Calculated properties

With RPBE on rescaled PBEsol geometries, we obtain for the solute Ag on the (111) surface of Co [Fm-3m] (unreconstructed, with the B step (close-packed, with a triangular microfacet), on the vicinal (332) surface with terraces 11.3 Å wide, one Ag per 7.3 Å of step, with Ag as an adatom on the terrace, in an hcp hollow) a magnetic moment of Ag of 0.0 μB.

With r²SCAN, we obtain for an added Ag atom in HfB2 [P6/mmm] (having taken the site of one B, which it pushed off) a magnetic moment of Ag of 0 μB, a relaxation volume of 29.2 Å³, a shortest Ag-B distance of 2.06 Å and a shortest Ag-Hf distance of 2.64 Å.